DFT results

Crystal	Case	Theory	Remark	Result
the reaction CH3C(C)CHC(C)CH3* → CH3C(C)CHC(C)CH2* + H* on Ru(0001) precovered with 3.9 O per nm²	1.02 nm² cell	harmonic transition-state theory on rev-vdW-DF2	this method missed its lab check on clean surfaces' barriers; the layer rearranges into a higher form than its reference, and a lower one may exist	base-10 logarithm of the forward reaction rate constant in s⁻¹ at 200 °C 2.7; base-10 logarithm of the forward reaction rate constant in s⁻¹ at 300 °C 4.5; base-10 logarithm of the forward reaction rate constant in s⁻¹ at 400 °C 5.7; log10 kb (s⁻¹ per site, unit coverages) at 300 °C 8.4
the reaction CH3C* + O* → CH2C* + OH* on Mo(110)	-	harmonic transition-state theory on optB88-vdW//rev-vdW-DF2	the same calculation in rev-vdW-DF2 missed its lab check on barriers	log10 k_fwd (s⁻¹ per site, unit coverages) at 200 °C -4.2; log10 k_fwd (s⁻¹ per site, unit coverages) at 300 °C -1.3; log10 k_fwd (s⁻¹ per site, unit coverages) at 400 °C 0.7; log10 kb (s⁻¹ per site, unit coverages) at 300 °C 8.1